compound, space group, system, theory, remark, ¹³⁹La Fermi contact hyperfine coupling [MHz], anisotropic ¹³⁹La hyperfine coupling constant b (A∥ = a + 2b) [MHz]
hexagonal La2O3, P-3m1, "Fe on La's site, charge 0, spin 5/2, about C3v symmetry, nucleus: La with 7 O at 2.37 to 2.77 Å, 3.93 Å from the atom with the most spin, mean of 6 alike", PBEsol on HSE06 geometries, hardly checked against measurements for such a metal; the isotropic part lacks core polarization, 4.03, 0.66